First-principles data

Task: estimate the MACE-MPA-0 (machine-learned potential) result for Mo4VCo5 in P4/mmm.
Answer: volume 12.8 Å³/atom

Q: What does r²SCAN give for Cu2AsCl in P3m1 (at 3 GPa)?
A: The volume is 16.4 Å³/atom.

Task: estimate the r2SCANh result for SrLaN in P4/nmm.
Answer: volume 30.8 Å³/atom

Q: What does vdW-DF2 give for Y6FeBi2 in P-62m?
A: The volume is 29.8 Å³/atom.

Task: estimate the PBEsol result for KNiAu3C6N6 in P312.
Answer: volume 17.3 Å³/atom

Q: What does PET-OMat-S (machine-learned potential) give for Cs2NaSbO4 in I-4 (at 2 GPa)?
A: The volume is 21.4 Å³/atom.

Q: What does r²SCAN give for Co3Ni2Si5 in P4/mmm?
A: The volume is 10.7 Å³/atom.

Task: estimate the PBEsol result for Hf4Te5S in C2/m.
Answer: volume 24.7 Å³/atom